First-principles data

DFT (PBEsol) predicts that a neutral V_S center (5-fold site) in monoclinic RbLiCdS2 in No. 12 (30-atom cell, from the pure elements) has a defect formation energy of 2.8 eV. DFT (r2SCAN) gives tetragonal BaAg2GaGe (100) in No. 129 (9.1 Å film) a surface energy of 0.8 J/m2. PET-MAD-S 1.6+D3(BJ) (machine-learned potential) gives a neutral V_Te center (site 6 of 6) in triclinic Cd3HgZn2Te6 in No. 1 (36-atom cell, from the pure elements) a defect formation energy of 2.1 eV. PBEsol+DMFT gives orthorhombic ScNiGa2 (001) in No. 63 (9.6 Å film) a largest lasting moment of a d shell in the paramagnet of 0.048 μB, a largest instantaneous moment of a d shell of 1.014 μB and a mass enhancement of the quasiparticles of 1.075. DFT (r2SCAN) gives a Cl_S center (next to 6 Ca) in trigonal Ca2MgS3 in No. 164 (1 in 12) a lattice constant a of 3.902 Å, a lattice constant c of 9.590 Å, a mean distance from the doped site to its 6 nearest neighbours of 2.880 Å and a change in volume per atom of -0.550 %. hybrid DFT (HSE06) gives trigonal TaMo2Se2Te4 in No. 156 a density of states within about 0.4 eV of the Fermi level of 0.348 states/eV per atom. DFT (PBEsol) gives a neutral Mn_i center in rhombohedral Na2CdMnCl6 in No. 146 (30-atom cell) a theoretical gap between filled and empty levels of 0.121 eV. hybrid DFT (HSE06) gives hexagonal Ti4BiN2S (11-20) in No. 187 (4.8 Å film) (remark: doubtful: it includes the strain energy of another functional's geometry) a surface energy of 1.4 J/m2. DFT (r2SCAN) gives Mg substituting for In (site 1 of 4) in In2Ga2PAs3 in P1 (1 in 8) a lattice constant a of 4.074 Å, a lattice constant b of 7.200 Å, a lattice constant c of 13.68 Å, a mean distance from the doped site to its 4 nearest neighbours of 2.561 Å and a change in volume per atom of -0.564 %. optB88-vdW predicts that orthorhombic TiNbNi (010) in No. 46 (12.1 Å film) has a work function of 3.3 eV. MACE-MPA-0 (machine-learned potential) predicts that tetragonal SrCuIn3 (100) in No. 107 (6.7 Å film) has a surface energy of 0.6 J/m2. HSE12s predicts that hexagonal Ti4Ir3 (10-10) in No. 176 (12.9 Å film) has a work function of 3.7 eV. hybrid DFT (HSE06) gives a W_V center (site 1 of 4) in triclinic V2O3F3 in No. 1 (1 in 12) (remark: doubtful: the cell isn't fully relaxed) a theoretical widest gap near the Fermi level of 2.734 eV, a theoretical gap between filled and empty levels of 2.734 eV, a net spin moment of the cell of 7 μB and a largest spin moment on one atom of 0.797 μB. r2SCAN+rVV10+SOC gives an Ir_Pt center in trigonal Ca3Pt2In3 in No. 157 (1 in 6) a substitution energy of 1.3 eV. HISS predicts that orthorhombic AlBP2 (100) in No. 31 (8.6 Å film) (remark: doubtful: it includes the strain energy of another functional's geometry) has a surface energy of 0.7 J/m2. PET-OMat-S (machine-learned potential) gives trigonal RuRhCoAl in No. 156 an elastic constant C44 of 86.82 GPa, a Poisson's ratio (Hill average) of 0.285, a longitudinal speed of sound in a polycrystal of 5.973 km/s, a transverse speed of sound in a polycrystal of 3.275 km/s and an elastic Debye temperature of 457.7 K.